First-principles data

| compound | system | functional | remark | result |
|---|---|---|---|---|
| non-crystalline In–Ga–Zn oxide with [In]:[Ga]:[Zn] = 5:1:3 | O atom (bonded to 2 In and 2 Zn; 2.79 Å from the defect) at an O vacancy holding one H (charge +1; as H on metal; the missing O was bonded to 3 In and 1 Zn; nearest metals In at 1.9 Å, In at 2.5 Å, In at 2.5 Å, Zn at 2.6 Å and In at 3.3 Å) | LAK on r2SCAN geometries | such values missed their lab check; a learned potential made the glass; includes a lasting rearrangement of the glass; the sign means little, as η is near 1 | C_Q (e²qQ/h) of ¹⁷O 1.65 MHz |
| 2×1-reconstructed clean Si(001) surface at +3.0% biaxial in-plane strain | reaction SiHCl3(g) → SiHCl2* + Cl* (dissociative adsorption; the two halves go to the two atoms of one dimer) at whichever two nearby dimer atoms give the lowest path (bare Si and bare Si), 2.51 nm² simulation cell | RPBE//r2SCAN+rVV10 | not checked against measurements | adsorption energy before reaction, E(adsorbed) − E(separated) 0.16 eV; reaction energy relative to the separated reactants -1.60 eV |